The Fe<sub>Ga</sub>–N<sub>i</sub> center in hexagonal gallium nitride (charge +1, spin 5/2, about C1 symmetry) was studied in r2SCAN on HSE06 geometries (remark: a state with opposed spins is lower; not HSE06's ground state), where its total spin population on the Fe atoms equals 3.49 electrons, its total spin population on the Ga atoms equals 0.15 electrons and its total spin population on the N atoms equals 1.35 electrons.
Within r2SCAN+rVV10, the reaction O-SnI3* + H2O → O-SnI2(OH)* + HI (co-reactant's ligand exchange; following O-H* + SnI4 → O-SnI3* + HI; the grafted Sn is bonded to one O and one OH of the surface) on hydroxylated rutile SnO2(110), with 4.7 terminal OH and 4.7 bridging OH per nm² (1.29 nm² cell) (remark: sensitive to the slab's thickness; the saddle may be that of another motion) is found to have a TS bond length of the new H-I bond of 1.62 Å, a TS bond length of the new Sn-O bond of 1.97 Å, a saddle-point distance R(O···H) of the bond broken in the reaction of 3.24 Å and a saddle-point distance R(Sn···I) of the bond broken in the reaction of 5.19 Å.
interstitial Sc in organosilicate glass (SiCOH) with a CH3/Si ratio of 2/3 (charge +1, mean over cells' lowest sites) was studied in r2SCAN meta-GGA (remark: the glass is a bond-switching model), where its Sc Bader charge equals 2.08 e and its M<sub>tot</sub> equals 0.0 μB.
Within rev-vdW-DF2, a Cr monomer on bare AlN(10-10) (remark: the same calculation in r2SCAN+rVV10 missed its lab check on metal adatoms) is found to have an E<sub>ads</sub> (vs. isolated atom, negative = bound) of -2.055 eV.